Calculated properties

compound; space group; system; method; remark; result
initial complex of Si(OCH₃)₄ with AlCl₃ on the gas-phase ligand-exchange pathway to SiCl(OCH₃)₃ + Al(CH₃O)Cl₂; -; in the singlet electronic state; ωB97X-D3(BJ); -; "Si-O distance (bond that the reaction breaks) 1.71 Å; Si-O Mayer bond order (bond that the reaction breaks) 0.89; Al-Cl distance (bond that the reaction breaks) 2.11 Å; Al-Cl Mayer bond order (bond that the reaction breaks) 1.12; Si-Cl distance (bond that the reaction forms) 3.49 Å; Si-Cl Mayer bond order (bond that the reaction forms) 0.04"
amorphous In-Ga-Zn oxide (In:Ga:Zn = 2:1:2); -; O atom (bonded to 1 In, 1 Ga and 1 Zn at 1.87 to 2.12 Å), defect-free, quenched sample 5; r2SCAN with semicore states; "such values missed their lab check; a learned potential made the glass"; quadrupole coupling C_Q of ¹⁷O 5.53 MHz
clean GaAs (110) facet; -; "reaction H2Se(g) → SeH* + H* (dissociative adsorption; SeH goes to the Ga atom and H to the As atom) at two bonded surface atoms (bare Ga and bare As), 1.35 nm² supercell"; r2SCAN+rVV10; -; "Se-Ga distance at the transition state (a bond that the reaction forms) 2.51 Å; H-As distance at the transition state (a bond that the reaction forms) 1.73 Å; Se-H distance at the transition state (a bond that the reaction breaks) 1.94 Å; lower bound on the transition state's imaginary frequency 732 cm-1"
Pca2₁ Hf₀.₅Zr₀.₅O₂ with 3.12% La on cation sites and 1.56% H on anion sites; -; zero stress, one Zr₁₆Hf₁₅LaO₆₃H SQS supercell, best unconstrained minimum-energy path found for switching 32 f.u.; r2SCAN+rVV10; -; "volume per cation site (at the transition state) 33.55 Å³; theoretical band gap (at the transition state) 4.5 eV"
aqueous cleavage of the Si-N bond of SiCl(OH)2-NHSiH3 (a cluster model of nitride with leftover Cl) by HF with HCl; -; 1 M pre-complexed etchant, +3 explicit H2O, associative route; ωB97M-V/C-PCM//B3LYP-D4; "this method missed its lab check; ωB97M-V's Si-N barriers are far below those from measured etch rates"; "Gibbs energy barrier at 25 °C (largest rise from the reactants or any minimum reached first) 39.7 kJ/mol; log10 of the Eyring rate per bond in s⁻¹ (25 °C, 1 mol/L of preassociated etchant) 5.8"
α-Al2O3; R-3c; Ca on Al's site next to N on O's site, in its lowest form at each charge; DD-r2SCAN; "the pair may not be bound; not checked against measurements"; "lowest principal value of the elastic dipole (positive if it expands the crystal) (charge -2, Fermi level at the valence band top) 11.6 eV; middle principal value of the elastic dipole (positive if it expands the crystal) (charge -2, Fermi level at the valence band top) 38.3 eV; highest principal value of the elastic dipole (positive if it expands the crystal) (charge -2, Fermi level at the valence band top) 39.1 eV"
alpha-BeO; -; B_Be-B_Be associate, ground-state configuration in each charge state; r2SCAN; "the pair may not be bound; not checked against measurements"; "relaxation volume (charge +2, Fermi level at the valence band top) -3.4 Å³; relaxation volume (charge +2, Fermi level at the conduction band bottom) 12.4 Å³; slope of the formation energy with tensile biaxial strain in the (001) plane (charge +2, Fermi level at the valence band top) 189 meV/%; slope of the formation energy with tensile strain under uniaxial stress along [100] (charge +2, Fermi level at the valence band top, minimum over orientations) 70 meV/%; slope of the formation energy with tensile strain under uniaxial stress along [100] (charge +2, Fermi level at the valence band top, maximum over orientations) 74 meV/%"
CCCHO adsorbed on the Rh (100) facet; -; -; r2SCAN+rVV10//rev-vdW-DF2; the same calculation in rev-vdW-DF2 missed its lab check; formation energy (against CH4(g), H2O(g) and H2(g)) 3.74 eV
monoclinic HfO2; P21/c; Ag on Hf's site, charge +1, atom: O with 3 Hf at 2.06 to 2.12 Å, 2.8 Å from the defect; PBEsol ΔSCF on r2SCAN geometries; such values missed their lab check; "core-level O 1s binding-energy shift (relative to the same site in the perfect crystal) -0.50 eV; core-level O 1s binding-energy shift (relative to the mean over O's sites in the perfect crystal) -0.26 eV"
amorphous silicon nitride with excess silicon and 13 at.% incorporated H (SiN:H, simulated as Si₅₂N₅₆H₁₆); -; one NH3 molecule; transition-state theory on r2SCAN on r2SCAN+rVV10 geometries; "not checked against measurements; the glass is a bond-switching model; for the intact gas, which may also react with the glass; uncertain by an order of magnitude or more; a real film may be far more permeable; in some cells the gas only turns or shifts at the saddle, or a lower path may be missing, or the gas reacts beyond the saddle, or one of the path's saddles is unconfirmed, so the barrier may be too low"; "log10 of the permeability in mol/(m s Pa) (dilute gas, 200 °C, median over 5 cells) -54.4; log10 of the permeability in mol/(m s Pa) (dilute gas, 400 °C, median over 5 cells) -43.1"
clean CoSi₂(111) with the surface stacking sequence Si/Co/Si; -; "Cl atom (bonded to Si and Co of the surface; one of 2 alike) of intact adsorbed SnCl4, adsorbed at a surface density of 0.91 × 10¹⁴ per cm²"; RPBE ΔSCF on r2SCAN+rVV10 geometries; "not checked against measurements; partly dissociated, with a bond stretched by over 18%; at best metastable, as a reacted form is lower"; core-level Cl 2p3/2 binding-energy shift (relative to Cl bonded to Sn in gaseous SnCl4, after adding the adsorbate-free surface's work function) -2.25 eV
the reaction Mo(cyclo[CCHCHCHCH])(Cp)* → Mo(Cp)* + cyclo[CCHCHCHCH]* on Mo(111); -; -; RPBE//rev-vdW-DF2; "this method puts whole depositions too far uphill; an adsorbate's ring lies on the surface, and has nearly left its metal"; reaction energy (each species adsorbed separately) -0.76 eV